Calculated properties

Crystal & Symmetry & System & Method & Remark & Result \\
\hline
Hf2Ru2AsP & P-6, No. 174 & substitutional Ge impurity at the As site (Ge_As) (next to 6 Hf and 3 Ru), 1 of 6 replaced & DFT (LDA) & - & substitution energy 0.24 eV \\
MgCdTe2 & R3m, No. 160 & substitutional Ga impurity at the Mg site (Ga_Mg), +0.75% (0001) biaxial strain ({111} of the parent cubic lattice), 1 out of 7 replaced & HSE06+D3(BJ) & - & computed widest gap near the Fermi level 1.471 eV; computed gap between filled and empty levels 0.000 eV; net spin moment of the cell 1 μB; largest spin moment on one atom 0.163 μB \\
InAlN2 & P3m1, No. 156 & substitutional Co impurity at the Al site (Co_Al) (site 1 of 3), 1 of 9 replaced & DFT-PBEsol & - & lattice constant a 3.316 Å; lattice constant c 16.29 Å; mean distance from the doped site to its 4 nearest neighbours 1.997 Å; change in volume per atom 0.153 % \\
cubic Laves phase HfZn2 & - & substitutional Zr impurity at the Hf site (Zr_Hf), 1 of 8 replaced & vdW-DF-cx & - & density of states within about 0.4 eV of the Fermi level 0.941 states/eV per atom \\
GeSi2N4 & Pm, No. 6 & - & DFT-PBEsol & - & lattice constant a 7.758 Å; lattice constant b 2.967 Å; lattice constant c 7.766 Å; density 3.957 g/cm³; mean distance to the nearest neighbour 1.754 Å; β of the conventional cell 119.8 ° \\
SnCSi10 & Cm, No. 8 & - & GFN1-xTB (tight binding) & - & volume 20.4 Å³ per atom \\
(001) rock-salt YSb surface & - & 6.1 Å thick film & revPBE & - & work function 3.63 eV \\
Y3Sc2InN6 & P3m1 & Mg substituting for Y (site 3 of 3), 1 in 9 & optB88-vdW & doubtful: it includes the strain energy of another functional's geometry & substitution energy 2.94 eV \\
MgCdZn4O6 & P2/m & - & DFT-PBEsol & - & lattice constant a 5.352 Å; lattice constant b 3.069 Å; lattice constant c 7.508 Å \\
(010) W2GeSi3 surface & Cmmm, No. 65 & 4.0 Å thick film & DFT-PBEsol & - & work function 4.51 eV \\
PbCdSnTe3 & P3m1, No. 156 & - & AM05 & - & density of states within about 0.2 eV of the Fermi level 0.065 states/eV per atom \\
(111) vacancy-ordered double perovskite Rb2PdCl6 surface & - & 5.7 Å thick film & DFT-r2SCAN & - & electron affinity 5.25 eV \\